Calculated properties

| formula | space group | case | method | remark | result |
|---|---|---|---|---|---|
| ferroelectric LiNbO$_{3}$ | R3c | interstitial gold, chemical potentials referenced to the elemental phases | r2SCAN with HSE06 band edges | a lower state may be missing; the guest may have taken a host atom's site; not checked against measurements | formation energy with the Fermi level at midgap 3.33 eV; thermodynamically stable charge state at E$_{F}$ = E$_{VBM}$ + E$_{g}$/2 1 e |
| tetragonal (P42/nmc) ZrO2 with Sr on 3.12% of the cation sites and Nb on 6.25% of the cation sites | - | stress-free, one quasi-random Zr29Nb2SrO64 cell | r2SCAN meta-GGA | not checked against measurements | shortest axis of the pseudocubic unit cell 5.097 Å; middle pseudocubic lattice parameter 5.112 Å; pseudocubic long-axis length 5.241 Å |
| WNi4 | I4/m | - | r2SCAN + SOC | not checked against measurements | ρ₀λ product along a (constant mean free path approximation) 15.9 ×10⁻¹⁶ Ω m²; product of bulk resistivity and electron mean free path for current along c, with constant mean free path 8.85 ×10⁻¹⁶ Ω m²; directionally averaged resistivity–mean free path product, constant-λ approximation 12.6 ×10⁻¹⁶ Ω m² |
| one Sc atom on free-standing monolayer 1T-ZrS2 with two S vacancies, one in each face and as close as they can be | - | - | RPBE on r2SCAN+rVV10 geometries | the same calculation in r2SCAN+rVV10 missed its lab check; may not be converged; includes a lasting relaxation of the sheet; the empty opening is metastable; the highest hop lies on one face, not in the crossing | saddle-point energy for permeation relative to the free atom -3.25 eV; energy difference between the penetration transition state and an adatom on the pristine sheet, positive if the transition state is higher 1.16 eV |
| near-interface Ga dangling bond (3 × N back bonds) with SH added, SiO$_{2}$ on polar GaN faces | - | depth 0.7 Å in the GaN, Ga-polar (0001) face against SiO$_{2}$, interface 1 | r2SCAN meta-GGA | one site in one model; shallow levels aren't counted; a lower structure may be missing; the passivant also bonds to other atoms; a nearby site is lower; a lower state of another sort isn't counted; its depth differs with its charge | preferred charge state in the p-type limit (Fermi level at the GaN VBM) 2 e; charge state with the lowest formation energy for E$_{F}$ at the CBM of GaN 0.00 e |
| clean ($\bar{1}$11) facet of m-HfO$_{2}$ | - | ligand transfer O* + COCl2 → O-COCl* + Cl*, which hands Cl to a top Hf atom (originally bonded to 6 O), 1.31 nm² surface cell | r2SCAN+rVV10 | not checked against measurements | adsorption energy of the unreacted molecule (negative = exothermic) -0.93 eV; reaction energy relative to the separated reactants -2.98 eV; ΔE$_{rxn}$ (separated reactants → product, most favourable site found) -3.17 eV |
| reaction HCOOH* → HCO* + OH* on Ir(111) precovered with 2.5 Me-amd per nm² | - | 1.61 nm² cell, Me-amd: N,N'-dimethylacetamidinate | optB88-vdW//rev-vdW-DF2 | the same calculation in rev-vdW-DF2 missed its lab check on clean surfaces' barriers | forward activation barrier from the adsorbed reactant 0.47 eV; activation barrier for the back reaction starting from separately adsorbed products 0.25 eV |
| V$_{2}$AlC | P6$_{3}$/mmc | bismuth substituting for carbon | optB86b-vdW on r2SCAN geometries | not checked against measurements | defect formation energy of dissolved Bi, carbon chemical potential from diamond, Bi from its bulk 10.08 eV |
| Zn-O bond cleavage in Zn(OH)(H$_{2}$O)$_{2}$-OIn(OH)$_{2}$(H$_{2}$O) (a cluster model for In, Ga, Zn or Sn oxides such as IGZO or ITO) by aqueous HCl | - | reactants plus 3 explicit H2O, preformed etchant complex conc. 1 M, incoming group attaches to the metal first | ωB97M-V/SMD//B3LYP-D4 | this method missed its lab check; includes the metal's uptake of water; the metal may hold too few waters; forms with a further bridge, which can be much lower, were left out | electronic energy of the reactant complex relative to the isolated reactants -141.2 kJ/mol; reaction intermediate electronic energy (bond not yet cleaved, incoming non-water group coordinated to the metal, zero at infinitely separated reactants) -169.4 kJ/mol; electronic energy of the second transition state relative to the separated reactants (Zn-O forms and Zn-O breaks) -124.2 kJ/mol |
| GaN(0001), with three Cl for every four top Ga atoms | - | one impact of a neutral 15 eV Ar atom, incident along the normal, aimed at a point 0.1 Å from the highest Ga atom, on a line that passes 1.78 Å from Cl 1.8 Å above the top and 1.85 Å from Cl 1.8 Å above the top, slab at 0 K, depths below the host's highest atom, negative above it | r2SCAN molecular dynamics | one trajectory, not a mean | instantaneous penetration depth of the projectile at 46.9 fs -1.93 Å; instantaneous penetration depth of the projectile at 63.7 fs -1.52 Å; instantaneous penetration depth of the projectile at 142.3 fs -1.93 Å; instantaneous penetration depth of the projectile at 206.8 fs -2.56 Å; instantaneous penetration depth of the projectile at 293.8 fs -4.22 Å; instantaneous penetration depth of the projectile at 344.4 fs -5.50 Å |
| amorphous oxide of In and Zn in the atomic ratio 2:1 | - | O atom (neighbours Zn at 2.03 Å (which has 4 O), In at 2.14 Å (5 O), In at 2.25 Å (6 O), In at 2.29 Å (6 O); 2.67 Å from the defect) at an O vacancy (charge 0; the missing O was bonded to 3 In and 1 Zn; nearest metals In at 1.7 Å, In at 2.2 Å, Zn at 2.3 Å, In at 2.7 Å and Zn at 3.4 Å) | r2SCAN meta-GGA | not checked against measurements; a learned potential made the glass; it may ionize in a larger cell; with the core hole its sign may differ | O 1s XPS binding energy shift (initial-state approximation) referenced to the mean of all O sites in the defect-free film 0.29 eV; O 1s binding energy shift in the initial-state approximation, relative to the same atom without the defect 0.32 eV |
| O substituted for the threefold N of a dangling bond backed by two Si and one Ga, near the interface of Si$_{3}$N$_{4}$ with the polar faces of Al$_{0.25}$Ga$_{0.75}$N | - | d = 1.4 Å into a-Si$_{3}$N$_{4}$ from the metal-polar (0001) Al$_{0.25}$Ga$_{0.75}$N interface (#1) | r2SCAN meta-GGA | one site in one model; one charge is only metastable; the glass itself may hold the carrier; the defect moves or rebonds away from this site; the same calculation in HSE06 missed its lab check | thermodynamic charge-state transition energy (0/-1) from the valence band top of Al$_{0.25}$Ga$_{0.75}$N 3.50 eV |